Experimentally, NaSbS2 (β, NaCl type, high-temperature modification, Fm-3m) has a density of 3.6 g/cm³ (X-ray density). NaSbS$_2$ (sodium antimony disulfide) (space group R$\bar{3}$m) was studied in r2SCAN+rVV10, where its density equals 3.86 g/cm³, its energy above competing phases equals 54 meV/atom and its cohesive energy equals 3.28 eV/atom. Within r2SCAN, KTlSe2 (space group R-3m) is found to have a density of 5.75 g/cm³, an energy above competing phases of 91 meV/atom and a cohesive energy of 2.71 eV/atom. Within r2SCAN, monoclinic scandium oxyfluoride (space group P2$_1$/c) is found to have a density of 3.87 g/cm³, an energy above competing phases of -28 meV/atom and a cohesive energy of 6.66 eV/atom. LiBaSb (space group P6$_3$/mmc) was studied in r2SCAN, where its density equals 4.58 g/cm³, its energy above competing phases equals -66 meV/atom and its cohesive energy equals 3.20 eV/atom. Measurements on CoPt (phase not stated) find a density of 15.7 g/cm³ (X-ray density). fct CoPt was studied in r2SCAN, where its density equals 15.80 g/cm³, its energy above competing phases equals 3 meV/atom, its cohesive energy equals 5.31 eV/atom and its states at Fermi level equals 0.70 per eV per atom. Experimentally, Nb3Al (Pm-3n) has a density of 7.272 g/cm³ (X-ray). Within r2SCAN, A15 triniobium aluminide is found to have a density of 7.29 g/cm³, an energy above competing phases of 37 meV/atom, a cohesive energy of 5.95 eV/atom and a states at Fermi level of 1.65 per eV per atom. Na$_2$Zn(CO$_3$)$_2$ (space group R$\bar{3}$) was studied in r2SCAN, where its density equals 3.37 g/cm³, its energy above competing phases equals 2 meV/atom and its cohesive energy equals 5.00 eV/atom. L10 TiGa (space group P4/mmm) was studied in r2SCAN, where its density equals 6.33 g/cm³, its energy above competing phases equals -18 meV/atom, its cohesive energy equals 4.29 eV/atom and its states at Fermi level equals 0.61 per eV per atom. Within r2SCAN, Li$_3$LaBi$_2$ (space group P$\bar{3}$m1) is found to have a density of 6.50 g/cm³, an energy above competing phases of -28 meV/atom and a cohesive energy of 3.09 eV/atom. In experiments on CaMoO4 (I41/a), the density is 4.255 g/cm³ (single crystal, 298 K). Within r2SCAN, scheelite-type CaMoO4 (space group I41/a) is found to have a density of 4.27 g/cm³, an energy above competing phases of -186 meV/atom and a cohesive energy of 5.93 eV/atom. Experiment gives NiHg (AuCu (L1_0) type, P4/mmm) a density of 15.4 g/cm³ (X-ray density, X-ray diffraction). NiHg (space group R$\bar{3}$m) was studied in r2SCAN, where its density equals 13.50 g/cm³, its energy above competing phases equals 350 meV/atom, its cohesive energy equals 2.20 eV/atom and its states at Fermi level equals 0.57 per eV per atom. When KGaO2 (Pbca) is measured, the density is 3.78 g/cm³. KGaO$_2$ (potassium metagallate) (space group R$\bar{3}$m) was studied in r2SCAN, where its density equals 4.85 g/cm³, its energy above competing phases equals 148 meV/atom and its cohesive energy equals 4.24 eV/atom. Within r2SCAN+rVV10, Cs$_2$HfF$_6$ (cesium hexafluorohafnate) (space group P$\bar{3}$m1) is found to have a density of 5.48 g/cm³, an energy above competing phases of -40 meV/atom and a cohesive energy of 5.27 eV/atom. Within r2SCAN, LiLa2NbO6 (space group P21/c) is found to have a density of 6.10 g/cm³, an energy above competing phases of 5 meV/atom and a cohesive energy of 6.60 eV/atom. As measured, ScAl3 (Pm-3m) has a density of 3.032 g/cm³ (X-ray density). Within r2SCAN, L12 scandium trialuminide is found to have a density of 3.06 g/cm³, an energy above competing phases of -83 meV/atom, a cohesive energy of 4.18 eV/atom and a states at Fermi level of 0.30 per eV per atom. Within r2SCAN, SrPtAl$_3$ (space group I4mm) is found to have a density of 5.82 g/cm³, an energy above competing phases of 66 meV/atom, a cohesive energy of 4.38 eV/atom and a states at Fermi level of 0.40 per eV per atom.